First-principles data

KHf2Te4 in C2/m by r2SCAN+rVV10 -> states at the Fermi level 0.37 per eV per atom
C6H8N4O4 in Cc by r2SCAN+rVV10 -> mean Bader charge (C) 0.42 e, mean Bader charge (H) 0.33 e, mean Bader charge (O) -0.75 e, mean Bader charge (N) -0.54 e
Cs2InTiBr6 in C2/m by r2SCAN+U+rVV10 -> electron density of states mass 4.1 m_e, effective density of conduction states at 300 K 2.1e+20 per cm³, distance to the next conduction band of its spin 0.06 eV, distance to the conduction bottom of the other spin 0.26 eV, hole mass 1.6 m_e, hole density of states mass 3.4 m_e
Ba2Zn3Ge in Fmmm by r²SCAN -> energy of formation -0.38 eV/atom
Mg4NiO5 in C2/m by r2SCAN+U -> electron density of states mass 8.0 m_e, effective density of conduction states at 300 K 5.7e+20 per cm³, distance to the next conduction band of its spin 0.02 eV, distance to the conduction bottom of the other spin 0.62 eV, hole mass 2.2 m_e, hole density of states mass 2.9 m_e
Sc4CuAg in F-43m by r²SCAN -> interband ε2 (0.5 eV) 69, interband ε2 (0.75 eV) 41, interband ε2 (1 eV) 32, interband ε2 (1.25 eV) 32, interband ε2 (1.5 eV) 21, interband ε2 (2 eV) 23
Rb3AcO3 in Imma by r2SCAN+rVV10 -> electron mass (along c) 0.42 m_e, electron mass (along a) 0.50 m_e, electron mass (along b) 0.51 m_e
ZnInAlSe4 in I-4 by r2SCAN+rVV10 shifted to the HSE06 gap -> refractive index at 589 nm (across c) 2.73, refractive index at 589 nm (along c) 2.67
AuRhO2 in P63/mmc by r²SCAN -> electron density of states mass 1.9 m_e, effective density of conduction states at 300 K 6.8e+19 per cm³, distance to the next conduction band 0.88 eV, hole mass 3.1 m_e, hole density of states mass 12 m_e, effective density of valence states at 300 K 1e+21 per cm³
MgMn6Nb4O18 in P3 by r2SCAN+U shifted to the HSE06 gap -> theoretical onset above band gap 0.47 eV, onset of direct absorption at 10 per μm 3.27 eV, direct absorption at 589 nm 2.5 per μm, efficiency of an ideal solar cell 0.5 μm thick by direct absorption 20.4 %
RhCuGa2 in Cmme by r²SCAN (remark: metallic, and in good metals electrons carry most of the heat) -> electronic thermal conductivity by Wiedemann Franz at 300 K (PBEsol) 27 W/(m K), bulk over shear modulus 2.08, longitudinal sound speed 5.40 km/s, transverse sound speed 2.92 km/s, mean sound speed 3.26 km/s, Debye temperature 409 K, minimum lattice thermal conductivity 1.1 W/(m K)
CdF2·2H2O in C2/m by r2SCAN + SOC -> valence spin splitting 0.00 meV, valence spin splitting coefficient α 0.00 eV Å, conduction spin splitting 0.00 meV, conduction spin splitting coefficient α 0.00 eV Å